crystal & case & theory & remark & lowest removal energy found among the sites, with any ligands supplied by the surface [eV] \\
\hline
initially bare Si(111), with adatoms and rest atoms (2×2), after adsorbing 2.6 I per nm² & removal of one surface atom as SiI(g), 1.53 nm² cell & RPBE//r2SCAN+rVV10 & not checked against measurements; a rebuilt layer, which a real surface needn't reach; an upper bound & 4.15 \\